Calculations on Gd2SnI2 (P-3m1) (at 300 K) with r2SCAN+rVV10 yield a median speed of heat-carrying phonons along the lowest-κ direction of 0.70 km s⁻¹ and a κ-weighted median phonon lifetime for transport along the least conductive direction of 60 ps.
With r2SCAN, we obtain for CaSnO3 (Pnma) a frequency of the strongest IR mode of 302 cm^-1, an IR intensity of the most intense mode of 632 km/mol, a combined IR intensity of all vibrational modes of 3712 km/mol and a highest polar LO phonon frequency of 726 cm^-1.